Simulation summary

Formula, Symmetry, Functional, Result
potassium metaarsenate, P212121, r2SCAN shifted to the HSE06 gap, long-wavelength refractive index 1.59; optical dielectric constant 2.54; n at 589 nm 1.61; long-wavelength birefringence 0.067; Δn at 589 nm 0.069; Abbe number 49
Rb3SeI, Pnma, r2SCAN+rVV10, average Bader volume of Rb 31.8 Å3; average Bader volume of Se 54.6 Å3; average Bader volume of I 63.2 Å3